DFT results

Calculations on an O atom (neighbours Ga at 2.01 Å (which has 5 O), Zn at 2.04 Å (4 O), In at 2.20 Å (4 O), In at 2.20 Å (5 O); 3.93 Å from the defect) at an O vacancy holding one H (charge 0; as H on metal; the missing O was bonded to 1 In and 2 Ga; nearest metals Ga at 1.8 Å, Ga at 2.0 Å, In at 2.4 Å, Zn at 3.3 Å and In at 3.6 Å) in a-In–Ga–Zn–O with cation ratio In:Ga:Zn = 1:3:2 with r²SCAN (remark: not checked against measurements; a learned potential made the glass; this form is never the stable one in HSE06) yield an isotropic ¹⁷O hyperfine coupling of -126 MHz, a principal ¹⁷O hyperfine value (smallest in size) of -106 MHz, a principal ¹⁷O hyperfine value (middle in size) of -106 MHz and a principal ¹⁷O hyperfine value (largest in size) of -165 MHz.

Calculations on an O atom (neighbours Ga at 1.92 Å (which has 4 O), Zn at 1.97 Å (4 O), Zn at 2.04 Å (3 O), In at 2.17 Å (5 O); 3.02 Å from the defect) at an O vacancy with one H 2.6 Å away (charge 0; as H on metal; the missing O was bonded to 1 Ga and 3 Zn; the metals nearest to the vacant site are Ga at 2.0 Å, Zn at 2.3 Å, Zn at 2.6 Å, Zn at 2.8 Å and Zn at 3.3 Å) in reduced-density amorphous InGaZnO4 (ρ = 5.53 g cm⁻³) with HSE06 on r²SCAN geometries (remark: not checked against measurements; a learned potential made the glass; the structure isn't a minimum in HSE06; it may ionize in a larger cell; this form is never the stable one in HSE06) yield an isotropic ¹⁷O hyperfine coupling of -103 MHz, a principal ¹⁷O hyperfine value (smallest in size) of -94.0 MHz, a principal ¹⁷O hyperfine value (middle in size) of -95.0 MHz and a principal ¹⁷O hyperfine value (largest in size) of -120 MHz.

Calculations on an O atom (neighbours Zn at 1.94 Å (which has 4 O), Zn at 1.96 Å (4 O), In at 2.10 Å (6 O); 3.28 Å from the defect) at an O vacancy holding one H (charge 0; as H on metal; the missing O was bonded to 2 In and 2 Zn; nearest metals In at 1.7 Å, In at 2.1 Å, Zn at 2.5 Å, Zn at 2.7 Å and Zn at 2.9 Å) in a-In–Ga–Zn–O with cation ratio In:Ga:Zn = 5:1:6 with r²SCAN (remark: not checked against measurements; a learned potential made the glass; it may ionize in a larger cell; this form is never the stable one in HSE06) yield an isotropic ¹⁷O hyperfine coupling of -32.1 MHz, a principal ¹⁷O hyperfine value (smallest in size) of -23.6 MHz, a principal ¹⁷O hyperfine value (middle in size) of -23.6 MHz and a principal ¹⁷O hyperfine value (largest in size) of -49.0 MHz.